{"formula": "triclinic ordered In0.5Al0.5Sb0.25P0.25As0.5", "sg": "P1, no. 1", "case": "P1-type order, 56% pairs of dissimilar atoms", "xc": "PET-OMAD-S+D3(BJ) (machine-learned potential)", "formation energy [eV/atom]": -0.2}
{"formula": "ReTe2", "case": "two-dimensional crystal", "xc": "DFT (PBEsol)", "WF [eV]": 3.9}
{"formula": "orthorhombic ordered Sn0.5Ge0.5O2", "sg": "Pmn21, no. 31", "xc": "HSE06@PBE", "calculated lowest direct band-gap energy E_dir [eV]": 2.789}
{"formula": "tetragonal TiTaNb2N4", "sg": "P4/mmm, no. 123", "case": "at 1.5 GPa", "xc": "optB86b-vdW", "volume per atom [A^3/atom]": 10}